Calculated properties

compound	space group	system	method	remark	result
Si2N2O	Cmc21	B on Si's site next to O on N's site, charge +1, spin 1/2, about C1 symmetry, nucleus: Si with 1 O at 1.61 Å and 3 N at 1.70 to 1.84 Å, 1.84 Å from the atom with the most spin	r²SCAN on HSE06 geometries	-	net spin on the atom (in its Voronoi cell) -0.011 electrons
single aluminum adatom at an A-type step, with its square microfacet, on Pd(111)	-	-	DFT (PBEsol)	the adatom is metastable, as it's lower once it enters or rearranges the surface	energy at the step's foot relative to the terrace -1.122 eV
bare monoclinic HfO2(-111)	-	one impact of a neutral 5 eV Cl atom, incident along the normal, on a line that passes 0.80 Å from O 1.2 Å below the top and 1.59 Å from Hf 1.2 Å below the top, slab at 0 K	PBEsol on r²SCAN geometries	not checked against measurements; one trajectory, not a mean	lasting energy change (of the relaxed slab holding the Cl and whatever left it, at rest, over the untouched slab and the free projectile) -1.58 eV
bare monoclinic ZrO2(001)	-	C atom (in C5H7O2; bonded to 3 H and C; one of 2 alike) of reacted acetylacetone (enol) (split into C5H7O2 (on Zr) and H (on O)), coverage 0.93 per nm²	r²SCAN+rVV10	the surface is metastable, as it has a lower form; other products may be lower	bond length C-H 1.09 Å; bond length C-C 1.49 Å; height above the adsorbate-free surface's top heavy atom 2.5 Å
Ag at the Σ3 (111)[1-10] symmetric tilt grain boundary in bcc W	-	substituting for W, 2.87 solute atoms per nm²	r²SCAN + Landauer transport	this method missed its lab check on pure metals' clean boundaries; the functionals differ widely on the added resistance; may not be converged	specific resistance added to the clean boundary's 0.14 fΩ m²; specific resistance 1.61 fΩ m²; mean electron reflection probability 57.7 %; Landauer conductance per area 0.3579 ×10¹⁵ S/m²
Si(100)-2×1 slab with the dangling bond of every dimer atom saturated by one H	-	reaction Si-H* + GaMe3 → Si-Me* + GaHMe2 (ligand's swap with surface hydrogen), 1.18 nm² cell	transition-state theory on HSE06-D3(BJ)//r²SCAN+rVV10	not checked against measurements	log10 of the rate constant of crossing the barrier in s⁻¹ (from the adsorbed state, 300 °C) 1.2; log10 of the rate constant of crossing the barrier in s⁻¹ (from the adsorbed state, 400 °C) 2.7
Ru(EtCp)2 adsorbed on bare MgO(100)	-	coverage 0.71 per nm², intact	r²SCAN+rVV10	not checked against measurements	adsorption energy (negative if bound) -0.84 eV
glassy Ga2O3	-	O atom (bonded to 3 Ga; 2.50 Å from the defect) at interstitial H (charge -1; as H on metal; nearest metals Ga at 1.6 Å, Ga at 2.5 Å, Ga at 3.0 Å, Ga at 3.2 Å and Ga at 3.3 Å)	LAK on r²SCAN geometries	such values missed their lab check; a learned potential made the glass; usually not the lowest form at this charge; includes a lasting rearrangement of the glass	quadrupole coupling C_Q of ¹⁷O 6.09 MHz
interstitially incorporated Bi in amorphous La2O3	-	charge +1, mean over cells	PBEsol on r²SCAN geometries	not checked against measurements; a learned potential made the glass; a lower path may be missing; a saddle is unconfirmed; the glass settles at the lowest site, which raises the barrier	barrier to migrate 10 Å from its lowest site 5.89 eV
RuCl2(CO)3 adsorbed on Ru(0001) with an O precoverage of 7.9 nm⁻²	-	1.02 nm² cell	rev-vdW-DF2	this method missed its lab check on clean surfaces	adsorption energy (negative if bound) -2.86 eV
Pr-doped polar orthorhombic Hf0.5Zr0.5O2 (Pca2₁) with Pr on 12.5% of cation sites and charge-compensating vacancies on 3.12% of O sites	-	stress-free, one quasi-random Hf14Zr14Pr4O62 cell	DFT-LDA	not checked against measurements	Hill bulk modulus 212 GPa; Hill shear modulus 88 GPa
interstitial O atom in the vicinity of the a-HfO2/a-In2O3 interface	-	1.4 Å into the amorphous In2O3 from interface 1, bonded to 2 In + 1 O at charge +2, bonded to 4 In at charge -2	hybrid DFT (HSE06)	one site in one model; its depth differs with its charge; this method missed its lab check	isotropic O-17 hyperfine coupling of the atom with the most spin (charge state +1) -50.2 MHz
C diffusion along the coherent interface of Rh(111) with Ru(0001)	-	matched at 1:1 surface cells, rotated by 0°, Ru strained by -0.6% and -0.6%	RPBE	the same calculation in r2SCAN missed its lab check; an idealized interface	migration barrier of the interstitial C (along [-101]) 1.47 eV; migration barrier of the interstitial C (along [1-21]) 1.47 eV
the reaction Mo((CH3)3CN)2(N(CH3)2)2* → Mo((CH3)3CN)(N(CH3)2)2* + (CH3)3CN* on Mo(321) precovered with 16.2 B per nm²	-	1.67 nm² cell	rev-vdW-DF2	this method missed its lab check on clean surfaces' barriers; the barrier may be far too high, as the path may not begin at the reactant's lowest pose; the surface itself rearranges; only an estimate, as no saddle converged	energy of the transition state relative to the gas-phase reactant -3.45 eV
gallium mononitride	-	As–Li defect pair (AsN–LiGa), charge 0, atom: Li with 3 N at 1.91 to 1.94 Å, 1 As at 2.39 Å and 2 Ga at 2.55 Å, part of the defect	DFT (r2SCAN)	HSE06 may give another structure	Bader charge of Li (ground state) 0.81 e
hydroxylated α-cristobalite SiO2(101) (single silanols, 4.9 OH/nm²)	-	band of the bend of OH bonded to Si (mixed with the Si-O stretch of OH bonded to Si; motion of the slab's own bonds; the higher in wavenumber of 2 such; 4 modes per cell), 1.6 nm² cell	HSE06-D3(BJ)	not checked against measurements	infrared intensity (per cell, field normal to the surface) 7.8 km/mol
an extra Ag atom in amorphous Si2N2O	-	charge -1, Fermi level at mid-gap, mean over cells' lowest sites	PBEsol on r²SCAN geometries	not checked against measurements; a learned potential made the glass; the guest binds to a flaw of the glass in some cells	solution energy (against bulk Ag) 2.25 eV; solution energy (against a free Ag atom) -0.83 eV
Si(CH3)3* → Si(CH3)2* + CH3* on the Al/Cu-terminated θ-CuAl2(101) surface	-	-	RPBE//rev-vdW-DF2	-	activation barrier from the adsorbed reactant 0.90 eV
adsorbate-free InP(110)	-	reaction TiCl4 → TiCl3* + Cl* (dissociative adsorption), 1.47 nm² cell	r²SCAN+rVV10	-	Bader charge of the reacting In atom at the transition state 1.11 e; Bader charge of the reacting P atom at the transition state -1.04 e; Bader charge of the reacting Ti atom at the transition state 1.91 e; Bader charge of the reacting Cl atom at the transition state -0.64 e
CHF3 on Ge(100)-(2×1) bearing an OH–H pair on every dimer in the same-side (non-alternating) arrangement along the row	-	coverage 0.78 per nm², intact	r²SCAN+rVV10	-	deformation energy of the surface 0.03 eV; deformation energy of the adsorbate 0.01 eV; interaction energy of the deformed adsorbate and surface -0.43 eV; nonlocal dispersion term of the adsorption energy -0.18 eV; zero-point energy change on adsorption 0.02 eV; highest harmonic wavenumber of the adsorbate 3163 cm-1
AlCl/η2-CuAl(001) (Al/Cu-terminated, b < c < a setting)	-	1.23 nm² cell	rev-vdW-DF2	not checked against measurements	mean adsorption energy per adsorbate (negative if bound) (6.5 per nm²) -2.04 eV; mean adsorption energy per adsorbate (negative if bound) (8.1 per nm²) -1.97 eV
step SiClCH3* → CH3* + SiCl* on the (131) surface of C54-TiSi2 (a < b < c) with Si/Ti termination	-	-	optB88-vdW//rev-vdW-DF2	not checked against measurements	reaction energy (each species adsorbed separately) 0.17 eV
α-aluminum(III) oxide	R-3c	Y–Zr defect pair (YAl–ZrAl), in its lowest form at each charge	hybrid DFT (HSE06)	the supercell may bias an open shell's anisotropy; not checked against measurements	lowest principal value of the elastic dipole (positive if it expands the crystal) (charge 0) 30.1 eV; middle principal value of the elastic dipole (positive if it expands the crystal) (charge 0) 47.4 eV; highest principal value of the elastic dipole (positive if it expands the crystal) (charge 0) 47.4 eV
ligand substitution [VO(H2O)5]²⁺ + SO4²⁻ ⇄ [VO(SO4)(H2O)4]⁰ + H2O in aqueous medium	-	ligand, in any protonation state: sulfate	LC-ωPBE-D3(BJ)/SMD//B3LYP-D4 with no outer waters	the same calculation in ωB97M-V/SMD missed its lab check; the method's mean absolute error on like measurements is 10.4 log units	log10 of the binding constant at 25 °C 14.7